crystal  symmetry  system  theory  remark  result
La2OSe2  Cmcm  -  PBEsol  -  volume 23.9 Å³ per atom
Pb2SnS3  Immm  (1 0 0) surface plane, 4.1 Å film  LDA  -  γ_surf 0.40 J/m2
Sc8P2TeSeS4  C2/m  -  r2SCAN  -  average distance between Se and its 6 nearest neighbours 2.585 Å; average distance between Te and its 6 nearest neighbours 2.798 Å
HfTiIr2Co2Zn2  P-4m2  neutral antisite zinc on the hafnium sublattice (Zn_Hf), 32-atom cell, from the pure elements  r²SCAN+SOC  doubtful: it includes the strain energy of another functional's geometry  E_f 2.00 eV
HfVGa  -  (100) slab, about 9 Å thick (on the ordered crystal's own axes), with Si for the outermost Ga  r2SCAN  doubtful  net magnetization 0.28 μB/atom
beta-Co2As2O7  -  (1 1 0) surface plane, 14.9 Å film  PBEsol  doubtful: the gap is so narrow that the bands may be crossed or inverted  computed bandgap 0.04 eV
Ag3Cu  P4/nmm  (1 0 0) surface plane, 8.5 Å film  HSE06  -  E_vac − E_F 4.17 eV
La4Bi2AsTe  P2/m  -  r2SCAN  -  lattice parameter a 7.949 Å; unit-cell edge length b 4.592 Å; lattice constant c 7.981 Å; calculated density 7.106 g/cm^3; average nearest-neighbor distance 3.203 Å; average distance between La and its 6 nearest neighbours 3.252 Å
Zr4V2C3N3  P3m1  nickel atom occupying a vanadium lattice site (Ni_V) (next to 3 C and 3 N), 1 in 6  PBEsol  -  lattice parameter a 3.197 Å; lattice constant c 15.11 Å; doped-site bond distance d_avg, averaged over the 6 nearest neighbours 2.308 Å; atomic volume change ΔΩ/Ω_0 0.594 %
Sc4RhGa3  P4/mmm  (1 1 0) surface plane, 7.0 Å film  r²SCAN+SOC  doubtful: it includes the strain energy of another functional's geometry  γ_surf 1.37 J/m2
rhombohedral BaTiO3  R3m  -  N12  doubtful  direction-averaged hole mass m_h (harmonic mean) 1.642 m_e
Cs2SeF4Cl2  I4/m  (101) surface, 17.4 Å film  HSE06  -  computed lowest direct bandgap 4.005 eV
Ca2PF  Pmmn  -  r2SCAN  -  heat of formation -2.41 eV/atom
Ca3N  P63/mcm  -  r²SCAN+rVV10  -  DOS within ~0.4 eV of E_F 0.481 states/eV per atom
LaPdAuGe2  P4/nmm  (1 0 0) surface plane, 6.6 Å film  HSE12  -  E_vac − E_F 4.12 eV
TiCoGe  -  (10-10) slab, about 10 Å thick (on the ordered crystal's own axes)  SOGGA  -  DOS within ~0.2 eV of E_F 1.094 states/eV per atom